First-principles data

r²SCAN+D3(BJ) run on V3GaN (Cmcm), neutral V vacancy (site 1 of 2), 30-atom cell, from the pure elements finished: defect formation energy = 2.38 eV
HSE06+D3 run on Se2 Si1 (P-4m2), 2D sheet, 2 ML finished: ionization energy = 5.45 eV
CAM-B3LYP run on Ti2VO5 (C2/c), neutral O vacancy (next to 2 Ti and 1 V), 32-atom cell finished: calculated widest gap near the Fermi level = 3.394 eV, calculated gap between filled and empty levels = 3.394 eV, net spin moment of the cell = 12 μB, largest spin moment on one atom = 2.237 μB
HISS run on Al1 C1 Mo1 Ti1 (P6_3mc), (11-20) surface plane, 7.5 Å thick film finished: calculated band gap = 0.00 eV
HSE06+D3 run on O4 Pt1 Sn1 (C2/m) finished: volume = 12.3 Å³/atom
r²SCAN+SOC run on Bi1 Pd4 Pt4 (I4/mmm), neutral Pd vacancy, 27-atom simulation cell finished: density of states within about 0.4 eV of the Fermi level = 0.896 states/eV per atom
AM05 run on Al3 Co1 Sc3 Sn2 (P31m), neutral C at an interstitial site, 27-atom cell, μi = μi(pure element) (remark: doubtful: it includes the strain energy of another functional's geometry) finished: defect formation energy = 0.53 eV
DD-RSH-CAM run on Ti3GeO8 (P-4m2), neutral Ge vacancy, 48-atom cell (remark: doubtful) finished: calculated widest gap near the Fermi level = 3.030 eV
PET-MAD-S 1.6+D3(BJ) (machine-learned potential) run on Ga8P6AsSb (Amm2) finished: bulk modulus = 74 GPa
HSE06 run on S3 Se1 Te2 Y4 (C2) finished: shear modulus (Hill average) = 23.74 GPa, Young's modulus (Hill average) = 61.16 GPa, energy of mixing from Y2Se2Te and Y2S2Te in the Immm structure = 4.484 meV/atom, Poisson's ratio (Hill average) = 0.288, longitudinal speed of sound in a polycrystal = 4.327 km/s, transverse speed of sound in a polycrystal = 2.362 km/s
rev-vdW-DF2 run on Ta2Sn3S7Se3 (Cm) (remark: doubtful: the gap is so narrow that the bands may be crossed or inverted) finished: calculated band gap = 0.03 eV
r2SCAN run on Cu2 Fe1 Pt9 (P4/mmm) (remark: not the ground state) finished: density of states within about 0.4 eV of the Fermi level = 0.812 states/eV per atom, spin polarisation near the Fermi level = -9.17 %, largest spin moment on one atom = 3.565 μB
SOGGA run on Ge1 Hf1 Ta1 (I4/mmm), (001) surface plane, 14.6 Å thick film (remark: doubtful: it includes the strain energy of another functional's geometry) finished: surface energy = 1.98 J/m2
PBEsol run on Cu4GaFe3S8 (C2) (remark: not the ground state; doubtful: it relaxed to a cell whose proportions differ from the given one's by over 8%) finished: energy of formation = -0.37 eV/atom
HSE06 run on ordered La7In0.5Al0.5 (P4/mmm), neutral O at an interstitial site, 32-atom simulation cell finished: density of states within about 0.4 eV of the Fermi level = 1.034 states/eV per atom
HSE06 run on Pb1 S1 Sn1 Te1 (Cm), (010) surface plane, 6.4 Å thick film finished: surface energy = 0.33 J/m2
PBEsol run on AlB2-type YB2, Na on the Y site, 1-in-8 replacement finished: density of states within about 0.4 eV of the Fermi level = 0.301 states/eV per atom
HSE06 run on Cu1 Ga4 Pt3 Y2 (P-4m2), neutral Cu-on-Pt antisite defect (5-fold site), 30-atom cell, μi = μi(pure element) (remark: doubtful: it includes the strain energy of another functional's geometry) finished: defect formation energy = 1.62 eV
HSE12 run on Ba2 S4 Si1 (Ama2), Ge on the Si site, 1-in-4 replacement finished: calculated widest gap near the Fermi level = 4.292 eV, calculated gap between filled and empty levels = 4.292 eV
LDA run on NaRhSe2 (R-3m), (11-20) surface, 9.4 Å film finished: work function = 4.54 eV
PBEsol run on Co2 Ni7 Pd2 Pt1 (I4mm) finished: density of states within about 0.4 eV of the Fermi level = 1.396 states/eV per atom, spin polarisation near the Fermi level = -56.62 %, largest spin moment on one atom = 1.786 μB
r²SCAN+rVV10 run on Mo5S6Se4 (Cm), neutral S-on-Mo antisite (next to 5 S and 1 Se), 30-atom cell finished: calculated widest gap near the Fermi level = 0.298 eV, calculated gap between filled and empty levels = 0.298 eV
HSE06 run on Al1 Mg1 Zr6 (P4/mmm), In on the Mg site, 1-in-4 replacement finished: substitution energy = -1.37 eV
r2SCAN run on Al1 As2 Zr6 (P-62m), (10-10) surface plane, 19.0 Å thick film finished: work function = 3.46 eV
PBEsol run on Hf3 Mo1 Ru2, (110)-oriented film, approx. thickness 11 Å, Ir instead of the outermost Ru finished: density of states within about 0.2 eV of the Fermi level = 0.892 states/eV per atom
SevenNet-l3i5+D3(BJ) (machine-learned potential) run on H1 Ho1 O1 (F-43m) finished: volume = 12.4 Å³/atom
GAM run on ordered MgS0.5Se0.5 (I-42d), (110) surface plane, 8.2 Å thick film finished: electron affinity = 3.17 eV
BEEF-vdW run on In1 Mg5 Rh4 (P4/mmm), neutral In vacancy, 40-atom simulation cell finished: density of states within about 0.4 eV of the Fermi level = 0.555 states/eV per atom
PET-OMat-S (machine-learned potential) run on Cu6 Ta1 Te8 V1 (P-4m2), neutral Ta-on-Te antisite defect (next to 3 Cu and 1 Ta), 32-atom cell, μi = μi(pure element) finished: defect formation energy = 5.00 eV
PET-MAD-S 1.6 (machine-learned potential) run on In1 Ti8 (I4/mmm) (remark: without LO-TO splitting) finished: top optical phonon = 264 cm-1
r2SCAN run on Hf3 N7 Zr4 (R3), neutral Zr vacancy (site 2 of 2), 28-atom simulation cell finished: density of states within about 0.4 eV of the Fermi level = 0.236 states/eV per atom
r2SCAN run on CaPd6As4 (P-6m2), Zn substituting for As (9-fold site), 1 in 12 finished: lattice constant a = 7.417 Å, lattice constant c = 3.874 Å, mean distance from the doped site to its 9 nearest neighbours = 2.649 Å, change in volume per atom = -0.789 %